First-principles data

## Al4 Co2 Cu1 Ru1 (I4/mmm)
r²SCAN results
density of states within about 0.2 eV of the Fermi level: 0.303 states/eV per atom
shear modulus (Hill average): 112.0 GPa
Young's modulus (Hill average): 280.1 GPa
elastic constant C11: 334.2 GPa
elastic constant C12: 94.30 GPa
elastic constant C13: 144.5 GPa

## ZrSe3 (Cmcm), at 4 GPa
DFT-LDA results
density of states within about 0.2 eV of the Fermi level: 0.156 states/eV per atom

## Li4PtO4 (I4/m)
r²SCAN results
density of states within about 0.2 eV of the Fermi level: 0.811 states/eV per atom

## In2 Li1 Sc1 (P4/mmm)
optPBE-vdW results
density of states within about 0.2 eV of the Fermi level: 0.435 states/eV per atom
mean Fermi velocity: 5.925 10⁵ m/s

## Pt3SSe3Te2 (Cm), -1% biaxial strain in the (001) plane
rMS-RPBEl results
density of states within about 0.2 eV of the Fermi level: 0.278 states/eV per atom

## 6R-TaS2
r2SCAN-L results
density of states within about 0.2 eV of the Fermi level: 0.601 states/eV per atom

## Mn6NiBi2 (P-62m)
optB88-vdW results
density of states within about 0.2 eV of the Fermi level: 0.518 states/eV per atom
largest spin moment on one atom: 3.862 μB

## Fe1 Ni4 Os1 (Pmmm)
GGA-PBEsol results
density of states within about 0.2 eV of the Fermi level: 0.909 states/eV per atom
spin polarisation near the Fermi level: 2.21 %
largest spin moment on one atom: 2.703 μB